{"formula": "barium iron cobalt arsenide (BaFeCoAs2)", "sg": "I-4m2, tetragonal", "case": "+2% biaxial strain in the (001) plane", "xc": "DFT-PBE", "cell parameter a [angstrom]": 4.000, "cell parameter along the c axis [angstrom]": 12.64, "theoretical density [g/cm³]": 6.602, "⟨dNN⟩ [angstrom]": 2.558, "shortest bond length from Fe to its first coordination sphere [angstrom]": 2.340, "first-shell Fe bond distance (max.) [angstrom]": 2.340}